First-principles data

With the study of adsorption in HSE06+D4 (starting from r²SCAN's structures), we obtain for the (10-10) surface of Ba3HfTi2O9 (P-3m1) (slab: large) a CO adsorption energy (HSE06+D4) of -0.31 eV.
Calculations on the (001) surface of monoclinic Ca2Fe2N3 (C2/m, No. 12) with the study of adsorption in HSE06+D4 (starting from r²SCAN's structures) yield a CO adsorption energy (HSE06+D4) of -1.87 eV.